First-principles data

TaWCr2 [Fm-3m, No. 225], neutral Ta vacancy, 32-atom supercell, elemental reference states | DFT-HSE06 (remark: doubtful: it includes the strain energy of another functional's geometry) | E_form: 5.04 eV